reaction of Sc(CH3O)2Cl with CH3OH to form Sc(CH3O)3 and HCl in the gas phase by ωB97X-D3(BJ) => reacting Sc-Cl bond length in reactant 1 2.33 Å, Mayer bond order of the first reactant's reacting scandium–chlorine bond 0.94, Sc Hirshfeld charge (first reactant) 0.79 e, second reactant's reacting H–O bond length 0.96 Å, MBO of the reacting H–O bond in reactant 2 0.98